Calculated properties

Mn₃CuZn₄ (space group Im3̄m), -3% isotropic strain within the (111) plane
functional: PBE
a-axis length: 5.909 angstrom
D_calc: 7.893 g/cm3
mean NN distance: 2.535 angstrom
min. Zn–1NN distance: 2.535 angstrom
longest Zn bond length in the first coordination shell: 2.627 angstrom

AgSbOTe (space group P3m1)
functional: PBE+D3(BJ)
a-axis length: 3.513 angstrom
lattice parameter c: 23.74 angstrom
D_calc: 7.325 g/cm3
mean NN distance: 2.450 angstrom
min. Ag–1NN distance: 2.326 angstrom
longest Ag bond length in the first coordination shell: 2.926 angstrom